DFT results

Compound; Symmetry; System; Method; Density of states at the Fermi level [states/(eV atom)]
Au; #225; free-standing 1.31 nm diameter [111] nanowire, 55 atoms per repeat; RPBE on rescaled r²SCAN geometries; 0.518
WSi₂; #139; free-standing 0.45 nm thick (110) film, 2 atomic layers; PBEsol + non-self-consistent spin-orbit coupling on rescaled r²SCAN geometries; 0.708
TaC; Fm-3m; randomly placed W atoms on Ta sites, 2.9 per 100 lattice sites, or 6% of the Ta sites; LDA on PBEsol geometries; 0.33
HfN; Fm-3m; randomly placed Hf vacancies, 5.8 per 100 lattice sites, or 12% of the Hf sites; LDA on PBEsol geometries; 0.22